Crystal & Space group & System & Theory & Remark & Result \\
\hline
Ru & P63/mmc & under a constant hydrostatic pressure of 4 GPa, in tension along [0001], other stresses relaxed, stress and strain counted from the hydrostatic state & r²SCAN & past the first instability in r2SCAN & d(Ru–Ru) (most elongated Ru–Ru bond, tensile strain ε = 10%) 2.791 angstrom; d(Ru–Ru) (most elongated Ru–Ru bond, tensile strain ε = 12.5%) 2.833 angstrom; d(Ru–Ru) (most elongated Ru–Ru bond, tensile strain ε = 15%) 2.874 angstrom; d(Ru–Ru) (most elongated Ru–Ru bond, tensile strain ε = 17.5%) 2.916 angstrom; d(Ru–Ru) (most elongated Ru–Ru bond, tensile strain ε = 20%) 2.958 angstrom; d(Ru–Ru) (most elongated Ru–Ru bond, tensile strain ε = 22.5%) 3.001 angstrom \\
RuAl & Pm-3m & in shear on (123) along [-1-11], other stresses relaxed & r²SCAN & - & interatomic distance of the Ru-Ru neighbours stretched most by the load at 0% strain in shear 2.981 angstrom; interatomic distance of the Ru-Ru neighbours stretched most by the load at 1.4% strain in shear 3.003 angstrom; interatomic distance of the Ru-Ru neighbours stretched most by the load at 3.5% strain in shear 3.037 angstrom; interatomic distance of the Ru-Ru neighbours stretched most by the load at 7% strain in shear 3.096 angstrom; interatomic distance of the Ru-Ru neighbours stretched most by the load at 10.5% strain in shear 3.157 angstrom; interatomic distance of the Ru-Ru neighbours stretched most by the load at 14% strain in shear 3.220 angstrom \\